* HgPd (No. 198), (001) slab, 10.4 Å thick layer: DFT-PBEsol electronic density of states near the Fermi level (within about 0.2 eV) 0.344 states/eV per atom
* Rh3MgCa2 (No. 194), (10-10) slab, 4.7 Å thick layer: BLYP electronic density of states near the Fermi level (within about 0.2 eV) 1.127 states/eV per atom